First-principles data

NbV3Au2 (space group No. 38)
functional: optB88-vdW
remark: doubtful: it includes the strain energy of another functional's geometry
mixing enthalpy with respect to Fmmm Nb2Au and Fmmm V2Au: 15.03 meV atom⁻¹

Sn3PO4F3 (space group No. 1), substitutional N impurity at the O site (1-fold site), 1 out of 12
functional: DFT (PBEsol)
substitution energy E_sub: 4.2 eV